SiH3Br [Cmc21], at 3 GPa by HSE06+D3 → theoretical bandgap energy 5.62 eV